| compound | system | functional | remark | result |
|---|---|---|---|---|
| an antiparallel bilayer of CdI2-type ZnCl2 on GaS in AbbA AcB stacking | sites lettered from the bottom, anions in capitals, strained to a common lattice | rev-vdW-DF2 | not checked against measurements | energy difference from the AbbA BaC stacking order 51.64 meV per unit cell; interlayer gap Δz between the interfacial atomic planes 3.673 Å; change in electrostatic potential from the bottom vacuum to the top vacuum 32.6 mV |
| antiparallel bilayer of CdCl2 on GaSe midway between AbbA BaC and AbbA CbA stacking | stacking sequence read from the bottom up, capital letters denote anions, lattice-matched by strain | HSE06-D3(BJ) on r2SCAN+rVV10 geometries | not checked against measurements; sensitive to the layer spacing, which this method didn't relax | energy difference from the AbbA BaC stacking order 15.52 meV per unit cell |